Simulation summary

rVV10 predicts that Pb4S2SeTe (space group Pm) has a calculated largest Eg near the Fermi energy of 0.345 eV and a calculated HOMO-LUMO gap of 0.345 eV.
HSE06 hybrid DFT gives a (110)-oriented Ti5MoZn4 surface (space group P4/mmm) (4.5 Å thick) a calculated bandgap of 0.00 eV.
HISS gives the neutral Cd vacancy (site 3 of 3) in MgCd3Zn2O6 (space group Pm) (24-atom simulation cell) (remark: doubtful) a calculated largest Eg near the Fermi energy of 1.646 eV.
r2SCAN-L gives a (11-20)-oriented delafossite CuAlO2 surface (space group R-3m) (8.5 Å thick) (remark: doubtful: it includes the strain energy of another functional's geometry) a surface energy σ of 1.47 J/m^2.
HSE06 hybrid DFT gives a (110)-oriented IrPdCuGa surface (space group F-43m) (4.2 Å thick) a calculated bandgap of 0.00 eV.
PET-OMat-S (machine-learned potential) predicts that a (100)-oriented Tl2ZnSnSe4 surface (space group I-42m) (4.0 Å thick) has a surface energy σ of 0.15 J/m^2.
GGA-PBEsol gives InGa4P5 (space group R3m) a calculated largest Eg near the Fermi energy of 1.101 eV and a calculated HOMO-LUMO gap of 1.101 eV.
PET-OMat-S (machine-learned potential) predicts that a neutral C interstitial defect in MnPdNi2 (space group P4/mmm) (32-atom cell, chemical potentials of the pure elements) has a formation enthalpy of 0.40 eV.
r2SCAN meta-GGA predicts that a neutral Ga-on-Rh antisite defect in Sc3RuRh2Ga3 (space group P-62m) (27-atom cell, chemical potentials of the pure elements) has a formation enthalpy of 0.51 eV.
HISS gives a (010)-oriented Cs2AgCl7 surface (space group I4/mmm) (7.6 Å thick) an EA of 5.81 eV.
PBEsol+DMFT gives a neutral La-on-K antisite defect in KLaFe2O6 (space group P4/mmm) (40-atom simulation cell) a largest local d moment surviving at long times in the paramagnet of 3.893 μ_B and a max. d-shell μ_inst of 4.035 μ_B.
PBEsol+D3 predicts that Lu2O2Se (space group P-3m1) has a calculated smallest valence-to-conduction band gap at the same k-point of 2.117 eV.
r2SCAN+D3(BJ)-ATM+SOC gives Sc4Ir2Rh (space group R-3m) a D(E) averaged from about 0.2 eV below to about 0.2 eV above EF of 0.541 states/eV per atom.
GGA-PBEsol predicts that a (10-10)-oriented Sc3Cu3SiGe2 surface (space group P-62m) (11.1 Å thick) has a WF of 3.24 eV.
GGA-PBEsol gives a neutral Ga-on-La antisite defect in LaCu2GaGe (space group I4mm) (25-atom simulation cell) a D(E) averaged from about 0.4 eV below to about 0.4 eV above EF of 0.403 states/eV per atom.
r2SCAN meta-GGA predicts that ScBi2SbSe6 (space group Cm) has a CBM effective mass of 0.29 m_0.